crystal & space group & system & theory & result \\
\hline
AlCrAu$_2$(100) surface & I4/mmm & slab: large & r²SCAN & adsorption energy of H by r2SCAN -0.07 eV; adsorption energy of CO by r2SCAN -1.12 eV; adsorption energy of H less that of CO by r2SCAN 1.06 eV \\
Zr$_4$Sb$_2$O(001) surface & I4/mmm & slab: large & r²SCAN & adsorption energy of H by r2SCAN -0.11 eV \\
Ni$_5$Ca(0001) surface & P6/mmm & - & r²SCAN & adsorption energy of H by r2SCAN -0.93 eV; adsorption energy of S by r2SCAN -2.73 eV; adsorption energy of H less that of S by r2SCAN 1.80 eV \\
Co2GeAs & Pmn21 & (101) surface, slab: large & r²SCAN & adsorption energy of H by r2SCAN -0.41 eV; adsorption energy of S by r2SCAN -1.33 eV; adsorption energy of H less that of S by r2SCAN 0.92 eV \\
Ni$_3$CoAs$_4$(001) surface & Pmma & slab: large & r²SCAN & adsorption energy of H by r2SCAN -0.12 eV; adsorption energy of S by r2SCAN -0.49 eV; adsorption energy of H less that of S by r2SCAN 0.37 eV \\
Pd$_3$CsS$_4$(0001) surface & P6/mmm & slab: large & r²SCAN & adsorption energy of H by r2SCAN -0.05 eV; adsorption energy of S by r2SCAN 0.66 eV; adsorption energy of H less that of S by r2SCAN -0.71 eV \\
Hf5NbC6 & C2/m & (131) surface, slab: large & r²SCAN & adsorption energy of H by r2SCAN -0.35 eV \\
ReN(100) surface & Pm$\bar{3}$m & slab: large & r²SCAN & adsorption energy of H by r2SCAN -0.73 eV; adsorption energy of S by r2SCAN -2.34 eV; adsorption energy of H less that of S by r2SCAN 1.60 eV \\